[MS-B86bl] Y2Ir4RhB4 (Fmmm), neutral Y vacancy, 33-atom cell: density of states within about 0.4 eV of the Fermi level = 0.172 states/eV per atom
[MS-PBEl] TaWSSe3 (No. 164), antimony atom occupying a selenium lattice site (site 2 of 3), 1 in every 18 substituted: density of states within about 0.4 eV of the Fermi level = 0.356 states/eV per atom
[LAK] RuNiAl12 (No. 38): density of states within about 0.4 eV of the Fermi level = 0.362 states/eV per atom
[PBEsol] Ca2AgAl7 (No. 115), lithium atom occupying a silver lattice site, 1 in every 4 substituted: density of states within about 0.4 eV of the Fermi level = 0.277 states/eV per atom
[MS-PBEl] TiAgCu4 (No. 216), gold atom occupying a copper lattice site, 1 in every 16 substituted: density of states within about 0.4 eV of the Fermi level = 0.586 states/eV per atom
[HSE06] RuIr3 (No. 12), neutral missing iridium atom (site 1 of 3), 32-site supercell: density of states within about 0.4 eV of the Fermi level = 0.730 states/eV per atom
[PBEsol] CuAu2Te4 (No. 12): density of states within about 0.4 eV of the Fermi level = 0.500 states/eV per atom
[HSE06] B2 IrAl, scandium atom occupying an iridium lattice site, 12.5% Sc substitution: density of states within about 0.4 eV of the Fermi level = 0.269 states/eV per atom
[HISS] Mo3Rh5 (No. 38): density of states within about 0.4 eV of the Fermi level = 0.504 states/eV per atom
[r2SCAN+D3(BJ)] Ta2Se (No. 129): density of states within about 0.4 eV of the Fermi level = 0.563 states/eV per atom
[PBEsol] Zr2GaC (No. 166), cadmium atom occupying a gallium lattice site, 14.3% Cd substitution: density of states within about 0.4 eV of the Fermi level = 0.417 states/eV per atom
[LDA] Ni3Sn2 (No. 12), aluminum atom occupying a tin lattice site (6-fold site), 1 in every 12 substituted: density of states within about 0.4 eV of the Fermi level = 0.563 states/eV per atom
[MS0] LaRu2In2B (P4/mmm), P substituting for B, 1 in 4: density of states within about 0.4 eV of the Fermi level = 0.436 states/eV per atom
[vdW-DF-C09] Ta5WAs6 (No. 38): density of states within about 0.4 eV of the Fermi level = 0.497 states/eV per atom
[HSE06] La5Cu2Bi (I4/mcm): density of states within about 0.4 eV of the Fermi level = 0.888 states/eV per atom
[HSEsol] Sc6PTe3Se2 (C2/m), Mo substituting for Sc (site 2 of 2), 1 in 18: density of states within about 0.4 eV of the Fermi level = 0.309 states/eV per atom